IGZO in P2/m, Zn$_\text{Ga}$–Li$_\text{Zn}$ complex, Ga and Zn ordered in rows, charge -1, spin 1/2, about C1 symmetry, nucleus: Li with 4 O at 1.95 to 1.99 Å, part of the defect, 1.95 Å from the atom with the most spin
functional: DD-PBE0 on HSE06 geometries
isotropic ⁷Li hyperfine coupling a: -3.57 MHz
axial ⁷Li hyperfine coupling b (A∥ = a + 2b): 2.95 MHz
quadrupole coupling eQVzz/h of ⁷Li: -0.07 MHz
net spin on the atom (in its Voronoi cell): -0.005 electrons

aluminum nitride, Y$_\text{Al}$–Li$_\text{Al}$ complex, charge -1, spin 1/2, about Cs symmetry, nucleus: Li with 4 N at 1.95 to 2.18 Å, part of the defect, 2.18 Å from the atom with the most spin
functional: r2SCAN on HSE06 geometries
isotropic ⁷Li hyperfine coupling a: -5.60 MHz
axial ⁷Li hyperfine coupling b (A∥ = a + 2b): 2.13 MHz
quadrupole coupling eQVzz/h of ⁷Li: -0.31 MHz
net spin on the atom (in its Voronoi cell): 0.011 electrons

beta-gallium oxide, Li$_\text{Ga}$–In$_\text{Ga}$ complex, charge -1, spin 1/2, on the Ga site with 4 O at a mean 1.84 Å and the Ga site with 6 O at a mean 2.00 Å, about C1 symmetry, nucleus: Li with 4 O at 1.83 to 2.00 Å, part of the defect, 2.0 Å from the atom with the most spin
functional: DD-PBE0 on HSE06 geometries
isotropic ⁷Li hyperfine coupling a: -2.66 MHz
axial ⁷Li hyperfine coupling b (A∥ = a + 2b): 3.07 MHz
quadrupole coupling eQVzz/h of ⁷Li: -0.22 MHz
net spin on the atom (in its Voronoi cell): -0.001 electrons

magnesium oxide, V$_\text{O}$–Li$_\text{Mg}$ complex, charge 0, spin 1/2, about C4v symmetry, nucleus: Li with 5 O at 1.98 to 2.16 Å, part of the defect, 4.46 Å from the atom with the most spin
functional: PBEsol on HSE06 geometries
isotropic ⁷Li hyperfine coupling a: 7.14 MHz
axial ⁷Li hyperfine coupling b (A∥ = a + 2b): 1.72 MHz
quadrupole coupling eQVzz/h of ⁷Li: -0.04 MHz
net spin on the atom (in its Voronoi cell): 0.077 electrons